Simulation summary

1. HfZrO4 (Pc), V_{O}–W_{Hf} center, polar orthorhombic phase, Hf and Zr in alternate (001) planes, charge 0, spin 1, on the O site with 2 Hf and 2 Zr at a mean 2.19 Å, about C1 symmetry, nucleus: Zr with 6 O at 2.07 to 2.21 Å, 3.33 Å from the atom with the most spin: DD-PBE0 on HSE06 geometries (remark: not checked against measurements) quadrupole interaction constant eQV_zz/h for zirconium-91 -44.3 MHz
2. monoclinic ZrO2 (P21/c), Cl on O's site next to N on O's site, charge -1, spin 1/2, on the O site with 4 Zr at a mean 2.21 Å and the O site with 3 Zr at a mean 2.09 Å, about C1 symmetry, nucleus: Zr with 7 O at 2.06 to 2.30 Å, 5.56 Å from the atom with the most spin: r2SCAN on HSE06 geometries (remark: not checked against measurements) quadrupole interaction constant eQV_zz/h for zirconium-91 -25.2 MHz